BaMg2S3 (P-3m1)
functional: LDA
average volume per atom: 21.0 Å3/atom

InGa3P2Sb2 (R3m)
functional: PBEsol
average volume per atom: 25.5 Å3/atom

rubidium hydrogen sulfide (Cmc2₁, no. 36), under 3 GPa pressure
functional: LDA
average volume per atom: 20.1 Å3/atom

Ba3Ga2O6 (I4/mmm)
functional: PBEsol
average volume per atom: 15.2 Å3/atom

In4AsP3 (Pm-3m), -1% uniaxial strain along [110]
functional: HSE06
average volume per atom: 21.1 Å3/atom

LaSc₂NC₂ (P3̄m1, no. 164)
functional: HSE06
average volume per atom: 14.5 Å3/atom

Cu₂InAlTe₄ (I4̄2m, no. 121)
functional: r2SCAN+D3(BJ)-ATM
average volume per atom: 28.4 Å3/atom

CdZn₃Se₂Te₂ (R3m, no. 160)
functional: r²SCAN
average volume per atom: 27.1 Å3/atom